First-principles data

When CsKPtSe$_{2}$ (#44) is calculated with r²SCAN+rVV10, the atomic volume is 29.5 Å^3/atom.
When PdAuGa (#189) is calculated with DFT-r2SCAN, the atomic volume is 15.8 Å^3/atom.
We ran DFT-r2SCAN on Fe$_{3}$Pt$_{4}$Zn (#47) and found that its atomic volume is 14.0 Å^3/atom.
When Ni$_{4}$Pt$_{5}$ (#1) is calculated with DFT-r2SCAN, the atomic volume is 13.6 Å^3/atom.
We ran DFT-r2SCAN on MnFeSi$_{2}$ (#4) and found that its atomic volume is 11.3 Å^3/atom.
When Ca$_{2}$NF (calcium nitride fluoride) (#160) is calculated with DFT-r2SCAN, the atomic volume is 15.6 Å^3/atom.
We ran r²SCAN+rVV10 on Sr2AgP (Cmcm) and found that its atomic volume is 31.9 Å^3/atom.
We ran r²SCAN+U on RbNaUBr$_{6}$ (#163) and found that its atomic volume is 39.9 Å^3/atom.
We ran DFT-r2SCAN on Fe$_{3}$Al$_{2}$Si (#164) and found that its atomic volume is 11.2 Å^3/atom.
We ran r²SCAN+rVV10 on BaSr3Sb3 (P213) and found that its atomic volume is 36.5 Å^3/atom.
We ran DFT-r2SCAN on Ti$_{2}$NbCo$_{9}$ (#166) and found that its atomic volume is 12.3 Å^3/atom.
When MnPd$_{5}$Zn$_{4}$ (#123) is calculated with DFT-r2SCAN, the atomic volume is 14.1 Å^3/atom.
When Rh3Pt3B2 (Cmcm) is calculated with DFT-r2SCAN, the atomic volume is 12.9 Å^3/atom.
When Ca$_{3}$Sn$_{4}$Te$_{8}$ (#12) is calculated with r²SCAN+rVV10, the atomic volume is 33.1 Å^3/atom.
When VW$_{2}$Ir$_{3}$ (#47) is calculated with DFT-r2SCAN, the atomic volume is 14.5 Å^3/atom.
When Mg3ZrCu4 (R-3m) is calculated with DFT-r2SCAN, the atomic volume is 15.8 Å^3/atom.
We ran DFT-r2SCAN on NiRh$_{3}$Pt$_{4}$ (#12) and found that its atomic volume is 14.3 Å^3/atom.
When Co$_{4}$Ni$_{3}$Pt (#51) is calculated with DFT-r2SCAN, the atomic volume is 11.4 Å^3/atom.
We ran r²SCAN+rVV10 on Cs$_{2}$PuO$_{2}$Br$_{4}$ (#14) and found that its atomic volume is 32.5 Å^3/atom.
We ran DFT-r2SCAN on Lu$_{2}$TiO$_{5}$ (#62) and found that its atomic volume is 12.8 Å^3/atom.
We ran DFT-r2SCAN on TlCuHg$_{2}$F$_{8}$ (#2) and found that its atomic volume is 14.1 Å^3/atom.
We ran DFT-r2SCAN on Hf$_{5}$RuRh$_{4}$ (#123) and found that its atomic volume is 17.1 Å^3/atom.
We ran r²SCAN+rVV10 on Rb$_{4}$AuICl$_{2}$ (#10) and found that its atomic volume is 39.6 Å^3/atom.
When C$_{18}$H$_{18}$O$_{2}$ (#2) is calculated with r²SCAN+rVV10, the atomic volume is 9.1 Å^3/atom.